{"formula": "α-PbO2-type tin(IV) oxide", "sg": "Pbcn, orthorhombic", "case": "Mn incorporated on the Sn sublattice, 25% Mn", "xc": "r2SCAN meta-GGA", "total spin magnetic moment of the cell [μB]": 3, "largest on-site spin moment [μB]": 2.647}
{"formula": "MgTi2Ir2", "case": "(101) surface slab, about 11 Å thick (on the ordered crystal's own axes), with Rh for the outermost Ir", "xc": "optPBE-vdW", "calculated electronic band gap [eV]": 0.00}